DFT results

Formula  Space group  Case  Method  Remark  Result
Ba₃Mg₂  No. 123  -  DFT (PBEsol)  -  ΔH_f -0.05 eV atom⁻¹
potassium azide (112̄0) surface  No. 166  slab thickness = 4.1 Å  r2SCAN meta-GGA  -  calculated minimum vertical band gap 4.738 eV
GdPdBi  -  (110) film, about 12 Å thick, with La for the outermost Gd  r2SCAN meta-GGA  -  electronic density of states near the Fermi level (within about 0.2 eV) 0.110 states/eV per atom; spin polarization near the Fermi level 26.94 %; largest local magnetic moment (spin contribution) 7.051 μB
LaIrAl₆  No. 123  neutral iridium vacancy defect, 32-atom host supercell  r2SCAN meta-GGA  -  mean outward relaxation of the nearest neighbours around the defect 0.007 Å; maximum change in position of a host atom 0.093 Å
Mg₃Au₂In  No. 26  neutral gold vacancy defect (next to 1 In and 8 Mg), pure-element reservoirs, 24-atom supercell  r²SCAN+rVV10  -  defect formation enthalpy ΔH_f 1.75 eV
Pt₂CuIn₄ (112̄0) surface  No. 166  slab thickness = 4.3 Å  MACE-MPA-0 (machine-learned potential)  -  surface energy γ 0.69 J m-2
CaInBr3  -  (010) film, about 14 Å thick, with Li for the outermost In  HISS+SOC  -  ionization potential (IP) 6.66 eV
MgSc₃Ni₂  No. 123  -  r2SCAN meta-GGA  -  volume per atom 18.3 A^3/atom
SrSn₂Te₃ (100) surface  No. 71  slab thickness = 9.1 Å  DFT-LDA  doubtful: it includes the strain energy of another functional's geometry  surface energy γ 0.44 J m-2
MgZrSb (001) surface  No. 139  slab thickness = 22.1 Å  DFT (PBEsol)  -  surface energy γ 0.61 J m-2
BaLa₂FeS₅  No. 140  antimony substitutional on iron, substituted fraction x = 1/4  HSE06 hybrid DFT  doubtful  calculated maximum bandgap in the neighbourhood of the Fermi energy 0.862 eV
CsHIF7  P-1  (100) surface, 10.2 Å film  GAM  -  electron affinity (EA) 2.94 eV